Calculated properties

Formula; System; Method; Remark; ¹⁷O QCC (C_Q) [MHz]; Quadrupolar asymmetry
reduced-density amorphous InGaZnO4 (ρ = 4.75 g cm⁻³); O atom (bonded to 1 In, 1 Ga and 1 Zn at 1.84 to 2.09 Å), quenched structure 3, no defects; r2SCAN meta-GGA; "such values missed their lab check; a learned potential made the glass"; 4.62; 0.28